| compound | space group | system | functional | ¹¹B isotropic HFCC [MHz] | ¹¹B anisotropic hyperfine constant b (A∥ = a + 2b) [MHz] | ¹¹B nuclear quadrupole coupling eQV_zz/h [MHz] | Voronoi spin population of the atom [electrons] |
|---|---|---|---|---|---|---|---|
| BN | F-43m | H-C pair (H_i–C_B), charge +1, spin 1/2, about C3v symmetry, nucleus: B with 4 N at 1.53 to 1.57 Å, 3.0 Å from the atom with the most spin, mean of 3 alike | DD-PBE0 on HSE06 geometries | -6.19 | 1.14 | -0.36 | -0.001 |